We ran hybrid DFT (HSE06) on ZnCd<sub>2</sub>CaTe<sub>4</sub> [I-4, no. 82] and found that its calculated band gap is 2.13 eV.